r2SCAN+rVV10 run on AlYLa2O6 (Cmc2_1, orthorhombic) finished: density = 5.58 g/cm³, energy above competing phases = 62 meV/atom, cohesive energy = 7.06 eV/atom
r2SCAN+rVV10 run on MgCuAgSiTe4 (Pc, monoclinic) finished: density = 5.25 g/cm³, cohesive energy = 3.30 eV/atom
r2SCAN run on BaZn2As2O8 (C2/c, monoclinic) finished: density = 4.36 g/cm³, energy above competing phases = 18 meV/atom, cohesive energy = 4.44 eV/atom
r2SCAN+rVV10 run on W8Sn2Se11S12 (P-3, trigonal) finished: density = 7.05 g/cm³, energy above competing phases = 29 meV/atom, cohesive energy = 4.93 eV/atom